DFT results

Na3PrNd2Te6 (C2/m) | HSE (remark: 4f levels left out) | theoretical band gap 1.71 eV
C2H8Cl3CuN (P-1) | r²SCAN+rVV10 | theoretical band gap 1.08 eV
cubic NpBaCs₂O₆ (Fm3̄m, cubic) | r²SCAN | theoretical band gap 0.00 eV
orthorhombic RhF₆ (rhodium hexafluoride) (Pnma, orthorhombic) | HSE | theoretical band gap 2.80 eV
monoclinic PaRbOS₂ (P2₁/m, monoclinic) | HSE | theoretical band gap 3.48 eV
monoclinic KI₂ (C2/m, monoclinic) | HSE | theoretical band gap 2.39 eV
tetragonal Al₂NbSc (P4/mmm, tetragonal) | r²SCAN | theoretical band gap 0.00 eV
monoclinic RbVBP₂O₉H (P2₁/c, monoclinic) | HSE | theoretical band gap 3.28 eV
rhombohedral Ca₂LiAtO₆ (R3̄, rhombohedral) | HSE | theoretical band gap 3.11 eV
Nb2NiRh (I4/mmm) | r²SCAN | theoretical band gap 0.00 eV
KPd2F5 (Pnma) | HSE | theoretical band gap 2.74 eV
monoclinic V₄NiCuO₁₂ (C2, monoclinic) | HSE | theoretical band gap 3.36 eV
monoclinic RhCoTi₂Sb₂ (Pm, monoclinic) | HSE | theoretical band gap 1.09 eV
CaY4Se5 (I4/m) | r²SCAN | theoretical band gap 0.00 eV
orthorhombic TiRb₃F₈ (Cmcm, orthorhombic) | HSE | theoretical band gap 4.46 eV
corundum (alumina) | GW (G₀W₀@r²SCAN) | theoretical band gap 9.64 eV; vs measured: band gap = 8.7 eV (α, single crystal)